DFT results

r²SCAN+U predicts that rhombohedral RaNiO3 (space group R-3m) (remark: the magnetic order is undecided) has a largest atomic magnetic moment of 0.27 μ_B, a spontaneous magnetization of 0.00 T and a min(E_non-FM) − EFM of 0.0 meV per magnetic atom.
r2SCAN predicts that rhombohedral GdYO3 (space group R-3) has a largest atomic magnetic moment of 6.84 μ_B, a spontaneous magnetization of 0.00 T and a min(E_non-FM) − EFM of -2.9 meV per magnetic atom.
r2SCAN gives HfTa2Fe3Sb3 (space group Imm2) a largest atomic magnetic moment of 0.88 μ_B, a spontaneous magnetization of 0.00 T, a magnitude of the spin polarisation P at the Fermi energy of 0.00 % and a min(E_non-FM) − EFM of -6 meV per magnetic atom.
r2SCAN predicts that tetragonal Fe9Sn (space group P4/m) has a largest atomic magnetic moment of 2.92 μ_B, a spontaneous magnetization of 2.19 T, a magnitude of the spin polarisation P at the Fermi energy of 41 % and a min(E_non-FM) − EFM of 125 meV per magnetic atom.
r²SCAN+U gives hexagonal BaPb2Co3Ge3O12 (space group P6_3) (remark: the magnetic order is undecided) a largest atomic magnetic moment of 2.49 μ_B, a spontaneous magnetization of 0.00 T and a min(E_non-FM) − EFM of -1 meV per magnetic atom.
r²SCAN+U+rVV10 predicts that orthorhombic BeTiCl4 (space group Cmcm) has a largest atomic magnetic moment of 1.54 μ_B, a spontaneous magnetization of 0.00 T and a min(E_non-FM) − EFM of -29.9 meV per magnetic atom.
r2SCAN predicts that Mn3CoPd2 (space group P-3m1) has a largest atomic magnetic moment of 3.91 μ_B, a spontaneous magnetization of 1.95 T, a magnitude of the spin polarisation P at the Fermi energy of 34 % and a min(E_non-FM) − EFM of 79 meV per magnetic atom.
r2SCAN gives rhombohedral Fe3Sn2S2 (space group R-3m) a largest atomic magnetic moment of 2.55 μ_B, a spontaneous magnetization of 0.72 T, a magnitude of the spin polarisation P at the Fermi energy of 51 % and a min(E_non-FM) − EFM of 60 meV per magnetic atom.
r²SCAN+U predicts that rhombohedral Mn2Ga3CrO8 (space group R-3m) (remark: the magnetic order is undecided) has a largest atomic magnetic moment of 4.05 μ_B, a spontaneous magnetization of 0.23 T and a min(E_non-FM) − EFM of -20 meV per magnetic atom.
r²SCAN+U gives rhombohedral FeAu2CrO4 (space group R-3m) (remark: the magnetic order is undecided) a largest atomic magnetic moment of 3.98 μ_B, a spontaneous magnetization of 0.36 T and a min(E_non-FM) − EFM of -4 meV per magnetic atom.
r²SCAN+U predicts that monoclinic Pb2MoO4 (space group P2_1/c) has a largest atomic magnetic moment of 1.09 μ_B, a spontaneous magnetization of 0.00 T and a min(E_non-FM) − EFM of -2 meV per magnetic atom.
r2SCAN gives monoclinic SrIrO4 (space group Cm) a largest atomic magnetic moment of 0.33 μ_B and a spontaneous magnetization of 0.04 T.